{"compound": "hydrogen-terminated germanium (110) with one Ge-H bond per top-layer atom", "system": "etch step (*Ge)(*GeH)Ge(OH)2 + H2O(g) + NH3(g) → (*Ge)Ge(OH)3 + *GeH2 + NH3(g) (H2O breaking the Ge-Ge chain bond, with NH3 as the proton's relay; once the site has reacted with 1 H2O), 1.36 nm² cell", "method": "rev-vdW-DF2//r²SCAN+rVV10", "remark": "r2SCAN+rVV10 missed its lab check on barriers", "activation barrier (from the adsorbed state) [eV]": 1.58, "transition-state energy (relative to the separated reactants) [eV]": 0.62, "reverse barrier (from the adsorbed products) [eV]": 0.28}